DFT results

When a substitutional hafnium impurity at the zirconium site (HfZr) in Rh₅ZrSc₄ [P4/mmm] (1 of 4 replaced) is calculated with GGA-PBEsol, the substitution energy is -0.21 eV. We ran r2SCAN+rVV10 on a substitutional nickel impurity at the platinum site (NiPt) in CuPtScMg [F-43m] (1 of 8 replaced) and found that its substitution energy is 1.88 eV. When a substitutional arsenic impurity at the tin site (AsSn) (next to 4 Si) in Si₂GeSn [P1] (1 of 8 replaced) is calculated with HSE (remark: doubtful: it includes the strain energy of another functional's geometry), the substitution energy is -0.30 eV. When a substitutional phosphorus impurity at the boron site (PB) in Rh₆BSn₄ [P6₃/mmc] (1 of 4 replaced) is calculated with r2SCAN+SOC (remark: doubtful: it includes the strain energy of another functional's geometry), the substitution energy is 0.33 eV.